Calculated properties

Crystal & Space group & Case & Functional & Remark & Result \\
\hline
initially bare Ir(100), after adsorbing 3.4 F per nm² & - & 1.18 nm² cell & RPBE//r²SCAN+rVV10 & r2SCAN+rVV10 missed its lab check on level shifts & φ 5.69 eV; work-function difference, modified minus unmodified surface 0.29 eV \\
initially clean TiN(100) after adsorption of 5.6 I atoms per nm² & - & 0.71 nm² cell & rev-vdW-DF2//r²SCAN+rVV10 & - & φ 5.53 eV; work-function difference, modified minus unmodified surface 2.35 eV \\
an adlayer of atomic P on Al/Cu-terminated η2-CuAl(001) (axes b < c < a) & - & 1.23 nm² cell & rev-vdW-DF2 & - & work function Φ at 0.8 nm⁻² 4.29 eV; average QTAIM (Bader) charge per adsorbate at 0.8 nm⁻² -1.47 e; work function Φ at 2.4 nm⁻² 4.57 eV; average QTAIM (Bader) charge per adsorbate at 2.4 nm⁻² -1.45 e; work function Φ at 4.1 nm⁻² 4.93 eV; average QTAIM (Bader) charge per adsorbate at 4.1 nm⁻² -1.41 e \\
S adsorbed on clean Cu(100), coverage 15.8 nm⁻² & - & 1.01 nm² cell & RPBE//r²SCAN+rVV10 & a rebuilt layer, which a real surface needn't reach; r2SCAN+rVV10 missed its lab check on level shifts & φ 5.25 eV; work-function difference, modified minus unmodified surface 0.91 eV \\
initially bare Pd(100), after adsorbing 0.8 Cl per nm² & - & 1.21 nm² cell & RPBE//r²SCAN+rVV10 & its electronic state is in doubt; r2SCAN+rVV10 missed its lab check on level shifts; r2SCAN+rVV10's magnetism here may be an artefact & φ 4.95 eV; work-function difference, modified minus unmodified surface 0.05 eV \\
S adsorbed on clean Ru(10$\bar{1}$0), coverage 2.2 nm⁻² & - & 0.92 nm² cell & rev-vdW-DF2//r²SCAN+rVV10 & r2SCAN+rVV10 missed its lab check on level shifts; r2SCAN+rVV10's magnetism here may be an artefact & φ 5.01 eV; work-function difference, modified minus unmodified surface 0.00 eV \\
an adlayer of PF3 on Rh(100) & - & 1.16 nm² cell & rev-vdW-DF2 & - & work function Φ at 3.4 nm⁻² 5.74 eV; average QTAIM (Bader) charge per adsorbate at 3.4 nm⁻² 0.07 e; work function Φ at 4.3 nm⁻² 5.78 eV; average QTAIM (Bader) charge per adsorbate at 4.3 nm⁻² 0.06 e; work function Φ at 5.2 nm⁻² 5.79 eV; average QTAIM (Bader) charge per adsorbate at 5.2 nm⁻² 0.06 e \\
Ni$_2$Al$_3$ & P$\bar{3}$m1 & free-standing (11$\bar{2}$0) nanofilm (thickness 0.4 nm), 2 atomic layers & r²SCAN & this method missed its lab check on elements' work functions & electron work function 4.70 eV \\